Task: estimate the DFT (r2SCAN) result for the (010) intermetallic Ag₃Zn₃Ga₂ surface (C2/m, monoclinic) (6.8 Å slab).
Answer: electron work function 4.1 eV